compound, symmetry, case, functional, remark, γ_surf [J m⁻²]
RbCuO2, Cmcm, "(100) surface, 7.3 Å film", DFT-PBEsol, -, 0.25
Ta₃Mo₄Cr(110) surface, P4/mmm, 11.1 Å film, hybrid DFT (HSE06), doubtful: it includes the strain energy of another functional's geometry, 3.01
TaTcIrAl, F-43m, "(110) surface, 6.5 Å film", hybrid DFT (HSE06), doubtful: it includes the strain energy of another functional's geometry, 3.14
ZrTaN₃(100) surface, Pnma, 11.4 Å film, DFT (r2SCAN), -, 1.22
Pd₂NiAu(112̄0) surface, R3̄m, 5.5 Å film, HSE12s, doubtful: it includes the strain energy of another functional's geometry, 1.42
Pb₆S₂SeTe₃(010) surface, C2/m, 19.7 Å film, r²SCAN+rVV10, -, 0.52
Co₂Ni(001) surface, I4₁/amd, 20.7 Å film, PET-OMat-S (machine-learned potential), -, 2.46
ordered Cd₀.₂Zn₀.₈S₀.₄Te₀.₆(112̄0) surface, R3m, 8.3 Å film, DFT (LDA), doubtful: it includes the strain energy of another functional's geometry, 0.38
YNb₂B₆(101̄0) surface, P6/mmm, 9.4 Å film, hybrid DFT (HSE06), doubtful: it includes the strain energy of another functional's geometry, 3.96
MgH₂OCl₂(100) surface, Pnma, 4.4 Å film, hybrid DFT (HSE06), -, 0.19
BaTeSe(100) surface, Imm2, 8.7 Å film, r²SCAN+SOC, doubtful: it includes the strain energy of another functional's geometry, 0.47
ZrIr2, I41/amd, "(001) surface, 18.5 Å film", hybrid DFT (HSE06), doubtful: it includes the strain energy of another functional's geometry, 2.71
ordered Cs₀.₅K₀.₅CdSb(112̄0) surface, P3̄m1, 9.6 Å film, DFT-PBEsol, -, 0.39
Hg3ZnS4, Cm, "(010) surface, 10.1 Å film", DFT-PBEsol, -, 0.28
BaMg₂AuSi(100) surface, I4mm, 9.1 Å film, DFT (r2SCAN), -, 0.91
CaCu₄P₂(001) surface, P4₂/mnm, 5.6 Å film, PET-OMAD-S (machine-learned potential), -, 1.24
Ta₃Mo₃C₄(110) surface, P4mm, 8.8 Å film, r²SCAN+SOC, doubtful: it includes the strain energy of another functional's geometry, 1.73
VPd2NiGe2, P21/m, "(100) surface, 18.6 Å film", optPBE-vdW, doubtful: it includes the strain energy of another functional's geometry, 0.96
In2Au2Sn, P-3m1, "(0001) surface, 12.8 Å film", r²SCAN+SOC, -, 0.39
Au₂GaSb(110) surface, I4̄2d, 8.0 Å film, DFT-PBEsol, "doubtful: the cells may differ in a second way, such as a distortion that only some of them made, so their differences needn't come from the stated change", 0.52
Ca₂ZnO₃(010) surface, Immm, 14.0 Å film, hybrid DFT (HSE06), -, 0.59
La₂Zr₂O₅Te₂(101) surface, I4/mmm, 12.2 Å film, DFT-PBEsol, -, 0.75
W₆Ag(100) surface, C2/m, 9.4 Å film, optB88-vdW, doubtful: it includes the strain energy of another functional's geometry, 3.43
Zr₂Co₂Sn(110) surface, Cmmm, 3.7 Å film, hybrid DFT (HSE06), doubtful: it includes the strain energy of another functional's geometry, 1.90
AuAg₅(101̄0) surface, P6̄2m, 8.6 Å film, DFT-PBEsol, -, 1.17
ThNiPb(110) surface, F4̄3m, 11.6 Å film, DFT-PBEsol, -, 1.42
Ti₃FeRh₂(101) surface, P4/mmm, 5.6 Å film, hybrid DFT (HSE06), doubtful: it includes the strain energy of another functional's geometry, 2.51
Ba₂PtNi(112̄0) surface, R3m, 8.6 Å film, DFT (r2SCAN), doubtful: it includes the strain energy of another functional's geometry, 0.62
ordered Ga₀.₅Al₀.₅As₀.₅Sb₀.₅(100) surface, Pmm2, 10.5 Å film, r²SCAN+rVV10+SOC, doubtful: it includes the strain energy of another functional's geometry, 0.81
Ti₄CrAlN₂(112̄0) surface, P6̄m2, 5.9 Å film, DFT (LDA), doubtful: it includes the strain energy of another functional's geometry, 2.53
Y₃Cu₄Si₂(001) surface, C2/m, 7.7 Å film, PET-OMAD-S (machine-learned potential), -, 1.17
SrPtIn₄(110) surface, Cmcm, 4.4 Å film, DFT-PBEsol, -, 0.87